Simulation summary

Calculations on SrAl2S4 (Cccm) with r2SCAN yield a hull distance of 9 meV/atom, an atomisation energy per atom of 4.66 eV per atom and a crystallographic density Dx of 2.70 g/cm^3.

Calculations on Ba5Ta2O9Cl2 (P6_3/mmc) with r2SCAN (remark: has imaginary modes) yield a largest imaginary phonon frequency of -80 cm^-1 and a maximum phonon wavenumber of 833 cm^-1.

Calculations on Sr2GaSiP (P21/m) (at 600 K) with r²SCAN+rVV10 yield an a-axis lattice thermal conductivity of 1.0 W/m-K, a κL along b of 2.5 W/m-K and a c-axis lattice thermal conductivity of 0.95 W/m-K.

With r²SCAN+rVV10, we obtain for La3CuGeSe7 (P6_3) a cV(298 K) of 0.259 J/(g K).

With r2SCAN, we obtain for FeN (F-43m) (at 300 K) (remark: These force constants put the top of the spectrum at 581 cm⁻¹, where frozen waves give 616, so the fit is doubtful) a frequency below which phonons contribute 50% of κL of 85 cm^-1 and a frequency below which phonons contribute 90% of κL of 176 cm^-1.

With r2SCAN, we obtain for SrHf(BO3)2 (R-3) a Sr RMS displacement per axis at 0 K of 0.043 Å, a Hf RMS displacement per axis at 0 K of 0.029 Å, a B RMS displacement per axis at 0 K of 0.052 Å and an O RMS displacement per axis at 0 K of 0.059 Å.

With r²SCAN+rVV10, we obtain for AgScZrSe4 (Imma) (remark: without LO-TO splitting) a highest-frequency Γ mode without LO–TO splitting of 286 cm^-1.

Calculations on cubic pyrochlore Y2Ge2O7 (calculated at 300 K) with r2SCAN yield a 50% quantile of the κL-weighted phonon frequency distribution for a 100 nm grain size of 105 cm^-1 and a 90% quantile of the κL-weighted phonon frequency distribution for a 100 nm grain size of 331 cm^-1.